compound & symmetry & case & theory & remark & result \\
\hline
C18H14O2Se2 & P-1, No. 2 & (001) plane strained biaxially by +1.5% & HSE06+D3 & - & atomic volume 11.1 Å³ per atom \\
Ni2Au2Sn3 & Amm2, No. 38 & - & HSE & - & calculated energy gap 0.00 eV \\
Ti3Mo2C2N3 & R3m & at 8 GPa & r²SCAN & - & electronic DOS in a window of about ±0.2 eV centered on the Fermi energy 0.409 states/eV per atom \\
TiNbRh6Ga4 & Cmmm & - & PET-MAD-S 1.6 (machine-learned potential) & without LO-TO splitting & top zone-centre optical mode 253 cm-1 \\
Cd3Hg3S2Te4 & P3m1, No. 156 & - & Stillinger-Weber (force field) & - & C44 17.97 GPa; VRH Poisson's ratio 0.319; longitudinal sound speed in the polycrystalline material 3.302 km s⁻¹; S-wave velocity of the polycrystalline material 1.702 km s⁻¹; Debye temperature ΘD from the average sound velocity 181.4 K \\
Sb2Te3 & - & 2D sheet & r²SCAN & - & calculated energy gap 0.86 eV \\
Mg3Hg3Se5Te & C2/m, No. 12 & - & MACE-MPA-0 (machine-learned potential) & - & formation enthalpy -0.56 eV/atom \\
Mg3La3Pt2Ag & P-62m, No. 189 & - & PET-OMat-S (machine-learned potential) & - & C44 27.47 GPa; VRH Poisson's ratio 0.341; longitudinal sound speed in the polycrystalline material 3.406 km s⁻¹; S-wave velocity of the polycrystalline material 1.675 km s⁻¹; Debye temperature ΘD from the average sound velocity 192.8 K \\
Y3MnO & P4/mbm, No. 127 & - & r²SCAN+SOC & - & electronic DOS in a window of about ±0.2 eV centered on the Fermi energy 0.698 states/eV per atom; largest local magnetic moment (spin contribution) 4.121 Bohr magnetons; maximum absolute local orbital moment 0.007 Bohr magnetons \\
Mn2Mo2Cr3Ru & Pmmm & at 3 GPa & PBEsol+DMFT & - & maximum long-time d-shell magnetic moment in the paramagnetic phase 2.732 Bohr magnetons; largest equal-time local magnetic moment of any d shell 3.132 Bohr magnetons \\
Cd3Hg2Se4Te & R3m, No. 160 & - & GGA-PBEsol & - & B0 49 GPa \\
La2BiTe & Fddd, No. 70 & - & GGA-PBEsol & - & atomic volume 34.0 Å³ per atom \\